compound & space group & system & theory & remark & result \\
\hline
C54 Al2Ru & - & -3% biaxial strain in the (001) plane & HSE & - & energy relative to the unstrained cell 33.17 meV/atom; mean in-plane stress, positive in tension -14.06 GPa \\
AuHgPd4Zr2 & #65 & - & GAM & - & density of states within about 0.4 eV of the Fermi level 0.496 states/eV per atom; highest zone-centre vibration of the computed cell 205.4 cm⁻¹ \\
In2Ni3PdZr2 & #115 & - & LDA & - & density of states within about 0.2 eV of the Fermi level 0.753 states/eV per atom \\
Au2Ti3Ta & #38 & - & r2SCAN+D3(BJ)-ATM+SOC & - & density of states within about 0.2 eV of the Fermi level 0.913 states/eV per atom \\
Ni3Ba2 & #164 & - & HISS & - & density of states within about 0.4 eV of the Fermi level 0.599 states/eV per atom \\
Hf2S & #194 & -2.4% biaxial strain in the (10-10) plane & MACE-MPA-0 (machine-learned potential) & without LO-TO splitting & highest zone-center phonon 296 cm⁻¹ \\
AlZn2Cu & #25 & - & GGA-PBEsol & - & bulk modulus 109 GPa \\
ZnRbCsSe & #216 & on the lattice of CsRbZnTe & HSE & - & calculated band gap 2.34 eV \\
ordered In0.5Ga0.25Al0.25Sb0.25P0.75 & #1 & - & GGA-PBEsol & doubtful & static dielectric constant 14.5 \\
AlGa2BP4 & #156 & -1.5% biaxial strain in the (10-10) plane & HSE & - & lattice constant c 12.16 Å; density 3.508 g/cm³; mean distance to the nearest neighbour 2.199 Å; shortest distance from B to its first shell of neighbours 1.973 Å; longest distance from B to its first shell of neighbours 2.246 Å; strain normal to the (10-10) plane 0.924 % \\
Ta2Si & #140 & - & GGA-PBEsol & without LO-TO splitting & highest zone-center phonon 438 cm⁻¹ \\
ordered MgSi0.5Ge0.5As2 & #82 & - & HSE & - & calculated band gap 1.85 eV \\